Computed values

Compound, Space group, Theory, Cell length a [angstrom], b-axis length [angstrom], Lattice parameter c [angstrom], ρ_calc [g/cm³], Mean nearest-neighbor separation [angstrom]
Ag2CuInS4, C2, r2SCAN meta-GGA, 8.040, 10.86, 5.684, 4.941, 2.342